Simulation summary

r2SCAN gives the (010) facet of monoclinic Ti-Co-Al compound Ti4CoAl3 in Cm (4.5 Å slab) a density of states within about 0.2 eV of the Fermi level of 0.535 states/eV per atom, a spin polarisation near the Fermi level of 23.86 % and a largest spin moment on one atom of 1.723 μB.
PBEsol predicts that hexagonal Zr4InSiC2 in P-6m2 has a density of states within about 0.2 eV of the Fermi level of 0.362 states/eV per atom, a shear modulus (Hill average) of 93.85 GPa, a Young's modulus (Hill average) of 231.0 GPa, an elastic constant C11 of 266.9 GPa, an elastic constant C12 of 75.65 GPa and an elastic constant C13 of 86.72 GPa.
PBEsol predicts that the (110) facet of tetragonal Mg-Mn-Au compound MgMnAu2 in P4/mmm (9.1 Å slab) has a density of states within about 0.2 eV of the Fermi level of 0.503 states/eV per atom, a spin polarisation near the Fermi level of -22.65 % and a largest spin moment on one atom of 4.118 μB.
HSE06 gives the (111) facet of cubic Rh-Ni compound Rh3Ni in Pm-3m (8.6 Å slab) (remark: doubtful: the cells may be in different spin or electronic states, so their differences needn't come from the stated change) a density of states within about 0.2 eV of the Fermi level of 0.628 states/eV per atom, a spin polarisation near the Fermi level of -40.86 % and a largest spin moment on one atom of 1.364 μB.